r²SCAN molecular dynamics gives the recoil ejection of F from the surface of TiN(100), initially bare, with N swapped for 3 F at 2.8 nm⁻² (7.93 eV primary knock-on atom F, 2.13 Å deeper than the outermost atom, 4 F–Ti bonds to the slab, directed along the normal toward vacuum, 0.71 nm² cell, 0 K, one simulation) (remark: the fragment may still share charge with the slab where its flight was stopped) a magnetic moment within the F's atomic spheres (at 6.05 fs) of 0.00 μB, a magnetic moment within the F's atomic spheres (at 12.34 fs) of 0.00 μB, a magnetic moment within the F's atomic spheres (at 17.98 fs) of 0.00 μB, a magnetic moment within the F's atomic spheres (at 25.53 fs) of 0.00 μB, a magnetic moment within the F's atomic spheres (at 34.14 fs) of 0.00 μB and a magnetic moment within the F's atomic spheres (at 43.79 fs) of 0.00 μB.

r²SCAN molecular dynamics predicts that the recoil ejection of F from the surface of MoS₂ monolayer with 2.9 added F atoms/nm² (individual trajectory of fluorine recoiling perpendicularly outward from the very top of the slab, initial kinetic energy 5.591 eV, 1 F–Mo bond to the surface, 0 K, 1.40 nm² cell) has a magnetic moment within the F's atomic spheres (at 7.44 fs) of 0.00 μB, a magnetic moment within the F's atomic spheres (at 16.35 fs) of 0.00 μB, a magnetic moment within the F's atomic spheres (at 27.52 fs) of 0.35 μB, a magnetic moment within the F's atomic spheres (at 41.04 fs) of 0.46 μB and a magnetic moment within the F's atomic spheres (at 56.3 fs) of 0.53 μB.

r²SCAN molecular dynamics predicts that the recoil ejection of F from the surface of a-InGaZnO₄ dosed with 1.7 HF per nm², starting from the bare surface (F coordinated to 1 Ga of the surface and sitting 0.36 Å below the top atom, one run after a 6.48 eV kick straight out along the normal, lateral cell area 1.16 nm², 0 K) (remark: a learned potential made the glass) has a magnetic moment within the F's atomic spheres (at 6.85 fs) of 0.00 μB, a magnetic moment within the F's atomic spheres (at 14.69 fs) of 0.00 μB, a magnetic moment within the F's atomic spheres (at 23.61 fs) of 0.00 μB, a magnetic moment within the F's atomic spheres (at 34.11 fs) of 0.36 μB, a magnetic moment within the F's atomic spheres (at 46.11 fs) of 0.45 μB and a magnetic moment within the F's atomic spheres (at 59.61 fs) of 0.50 μB.